Computed values

When YSeO [Cmce] is calculated with r2SCAN+D3(BJ) (remark: doubtful), the CBM effective mass is 0.41 m_e.